In2RbCsCl4 (space group P2/m) was studied in r2SCAN, where its r2SCAN band gap before spin-orbit correction equals 2.76 eV.